Calculated properties

r2SCAN+rVV10 predicts that an unsupported (011) nanosheet comprising 8 cationic layers of m-ZrO2 (P21/c) (surface oxygen replaced by fluorine (2 F per O), 2 O exchanged per side per 38 Å²) (remark: not checked against measurements) has a surface stress component parallel to the 5.13 Å lattice vector (positive = tensile) of -1.11 N/m, a τ⊥ (surface stress normal to the 5.13 Å cell edge, tension positive) of 0.26 N/m and a magnitude of the surface shear stress along the 5.13 Å cell edge of 0.69 N/m.